DFT results

According to HISS, a thin (100)-oriented layer of Ta$_{3}$Mo (≈9-Å-thick layer, film plane {110} in the underlying cubic frame, outermost Mo exchanged for Cr) has a D(E) averaged from about 0.2 eV below to about 0.2 eV above E$_{F}$ of 0.647 states/eV per atom.
At the PBEsol level, Fe$_{3}$Ir [R$\bar{3}$m] shows a volume per atom of 12.3 Å³/atom.
According to SCAN+rVV10, the (100) surface of IrPd2Zn5 [I4/mmm] (9.7 Å film) (remark: doubtful) has a D(E) averaged from about 0.2 eV below to about 0.2 eV above E$_{F}$ of 0.360 states/eV per atom.
According to HISS, GdCuOSe(100) [P4/nmm] (3.9 Å thick film) has a magnetic moment per atom of 1.75 μB per atom.
At the sX-LDA level, CaAl$_{2}$Te$_{4}$(100) [I422] (4.0 Å thick film) shows an ionization energy of 5.95 eV.
At the HSE12s level, Ga substituting for Zn (14-fold site) in LaPd4Zn8 [C2/m] (1 in 16) shows a D(E) averaged from about 0.4 eV below to about 0.4 eV above E$_{F}$ of 0.391 states/eV per atom.
At the r2SCAN level, Al5N4P [Imm2] shows a D(E) averaged from about 0.4 eV below to about 0.4 eV above E$_{F}$ of 0.037 states/eV per atom.
According to HSE12s, WFe$_{5}$Al$_{4}$(110) [P4/mmm] (8.1 Å thick film) has a D(E) averaged from about 0.2 eV below to about 0.2 eV above E$_{F}$ of 0.314 states/eV per atom, a near-E$_{F}$ spin polarization of -7.72 % and a largest on-site spin moment of 3.241 Bohr magnetons.
At the r2SCAN level, Pu(110) [Fddd] (10.3 Å thick film) shows a surface energy per unit area of 1.70 J m-2.
At the PBEsol level, the neutral germanium vacancy ($\mathrm{V_{Ge}}$) (site 2 of 9) in Sn$_{3}$Ge$_{9}$Si$_{2}$ [P1] (28-atom cell, chemical potentials of the pure elements) shows a formation energy of 1.76 eV.
According to HSE06, GaAl$_{4}$B$_{3}$N$_{8}$ [Cm] has a calculated maximum gap around the Fermi energy of 5.531 eV and a calculated gap between the highest occupied and lowest unoccupied levels of 5.531 eV.
According to r2SCAN, a neutral tellurium antisite on the selenium site ($\mathrm{Te_{Se}}$) (site 2 of 2) in ordered HgSe$_{0.5}$Te$_{0.5}$ [R3m] (32 atoms per supercell) has an average nearest-neighbor outward relaxation at the defect site of 0.106 Å and a maximum host-atom displacement Δr$_{max}$ of 0.114 Å.
At the r2SCAN level, PdCoGe [P4/nmm] shows a volume per atom of 13.6 Å³/atom.
According to vdW-DF2, the (10-10) surface of Ca3Ag3As2Sb [P-62m] (12.5 Å film) has a work function Φ of 2.87 eV.
At the r2SCAN level, BaSrSnO$_{4}$ [Cmcm] shows an electron effective mass of 0.38 m_0.
According to WC, CsICl$_{6}$(11$\bar{2}$0) [R$\bar{3}$m] (20.0 Å thick film) (remark: doubtful: it includes the strain energy of another functional's geometry) has a surface energy per unit area of 0.01 J m-2.
According to PET-OMat-S+D3(BJ) (machine-learned potential), HgZn$_{2}$S$_{3}$(11$\bar{2}$0) [P3m1] (5.8 Å thick film) has a surface energy per unit area of 0.54 J m-2.
According to r2SCAN, ZrHgS$_{2}$ [R$\bar{3}$m] has a volume per atom of 26.0 Å³/atom.
At the r2SCAN level, ScTi$_{3}$AsP [Amm2] shows an avg. distance from P to its 9 NNs of 2.671 Å.
At the PBEsol level, a neutral zinc antisite on the chromium site ($\mathrm{Zn_{Cr}}$) in Zn$_{2}$Cr$_{3}$AlSe$_{8}$ [R$\bar{3}$m] (28 atoms per supercell) (remark: doubtful: the moment doesn't fit the electron count, so bands are partly filled on this k-mesh) shows a calculated gap between the highest occupied and lowest unoccupied levels of 0.000 eV.
According to TASK, BN [F-43m] has a calculated maximum gap around the Fermi energy of 5.413 eV and a calculated gap between the highest occupied and lowest unoccupied levels of 5.413 eV. When it is measured, the band gap is 6.4 eV (cubic).